compound  case  functional  remark  core-level Hf 4f7/2 binding energy (from the vacuum level of the adsorbate-free surface, calibrated to one measured line) [eV]
a-HfO₂ (6.7 OH/nm²)  surface Hf atom (bonded to 6 O, and to O of the adsorbate; 3.2 Å below the adsorbate-free surface's top heavy atom) beside intact adsorbed HCOOH, at a coverage of 0.84/nm²  HSE06 ΔSCF on r2SCAN+rVV10 geometries  its lab check passed, but had no case like this; one small patch, and a learned potential made the glass; its calibration, in a metal, may not carry over; at best metastable, as a reacted form is lower; less sure for a transition metal in a compound  20.92
α-cristobalite SiO₂(101) slab terminated by 2.4 Me3SiO and 2.4 OH groups per nm² of surface  Hf atom (bonded to 4 F, and to O of the surface) of intact adsorbed HfF4, at a coverage of 0.61/nm²  PBEsol ΔSCF on r2SCAN+rVV10 geometries  its lab check passed, but had no case like this; one of several forms of this termination; its calibration, in a metal, may not carry over; less sure for a transition metal in a compound  22.60